orthorhombic NbTi2ScB4 [Pmm2] was studied in r²SCAN (remark: the magnetic order is undecided), where its largest atomic moment equals 0.49 μB, its magnetisation equals 0.16 T, its size of the spin polarisation at Fermi level equals 24 % and its lead of parallel spins over the best other order equals 2 meV per magnetic atom.
rhombohedral TlClO3 [R3m] was studied in HSE06, where its computed band gap equals 5.66 eV.
Within r²SCAN, orthorhombic Na3DyB2O6 [P2_12_12_1] is found to have a mean linear thermal expansion at 300 K in the full quasi-harmonic approximation by r2SCAN of 9.6 10⁻⁶/K, a share of the positive part of the expansion at 300 K that modes with a negative Grüneisen parameter cancel, by r2SCAN of 20 % and a thermal expansion along the least expanding axis at 300 K by r2SCAN of -24.7 10⁻⁶/K.
Within r²SCAN+rVV10, CuHgSI [Pna21] is found to have a mean electron effective mass of 0.25 electron masses.
half-Heusler CdLiSb was studied in r²SCAN, of the electrons alone, at long wavelengths, where its refractive index equals 3.540 and its birefringence equals 0.000.
Within r²SCAN, spinel In2CdO4 is found to have a highest vibration at Γ, without the longitudinal shift of 602 cm⁻¹, a frequency of the strongest infrared line of 359 cm⁻¹, a share of the strongest infrared line in the strength of all of 83 %, a strength of the strongest infrared line of 3444 km/mol per formula unit and a strength per volume of all the infrared lines of 42.59 km/mol per Å³.
Within an optimally tuned hybrid, tetragonal AlLiS2 [I-42d] is found to have a computed band gap of 5.64 eV.
hexagonal AcLaF6 [P-6m2] was studied in r²SCAN, where its volume equals 14.5 Å³ per atom.
LiFeO2 [Fd-3m] was studied in r²SCAN+U, where its mean electron effective mass equals 1.25 electron masses.
Within r²SCAN+rVV10, tetragonal PdCa2H4 [I4/mmm] is found to have a volume of 12.2 Å³ per atom.
Y3In5 [Cmcm] was studied in r²SCAN, where its root-mean-square Fermi velocity equals 4.60 10⁵ m/s.
Within r²SCAN, tetragonal Al2Ga2Yb [I4/mmm] is found to have a net magnetic moment of 0.00 μB per atom.
BaLaIn2 [I4/mmm] was studied in r²SCAN, where its net magnetic moment equals 0.00 μB per atom.
Within r²SCAN, RbMoO3F [P2] is found to have a density of 3.99 g/cm³, an energy above competing phases of 2 meV/atom and a cohesive energy of 5.06 eV/atom.
Within r²SCAN with independent particles and HSE06's gap, tetragonal K4SeS [P4/mmm] is found to have an electronic permittivity by independent particles of 3.15, a Abbe number of 12.2, a spread of the onset of absorption between polarisations of 0.00 eV, a limiting solar efficiency of a film 500 nm thick of 2.3 % and an absorption coefficient at 589 nm of 0.00 per μm.
Within r²SCAN with independent particles and HSE06's gap, at long wavelengths, monoclinic Sn3O4 [P2_1/c] is found to have a long-wave birefringence by independent particles of 0.091 and a long-wave refractive index by independent particles of 2.26.